First-principles data

Crystal & System & Functional & Remark & Final-state (screening) part of the Hf 4f shift (relative to the mean line inside the amorphous HfO2 without the defect) [eV] \\
\hline
a-HfO₂-coated a-In₃GaZn₂O₈ & Hf atom (bonded to 6 O at 2.00 to 2.27 Å; 3.1 Å from the defect's centre; 4.4 Å into the amorphous HfO2 from the interface) at an O vacancy (charge +2; 5.5 Å into the amorphous HfO2 from the interface) in a stack & PBEsol ΔSCF on HSE06 geometries & atoms' shifts narrowly missed their lab check; one small model of the interface; includes a wider rearrangement of the stack; atoms move off their sites; the frozen core made Hf's shifts 21% too large in test molecules & 0.01 \\